DFT results

Zn$_2$YSi in Amm2, constrained to the YZn$_2$Ga lattice | DFT-r2SCAN | density of states N(E) averaged over approximately E$_F$ ± 0.2 eV: 0.287 states/eV per atom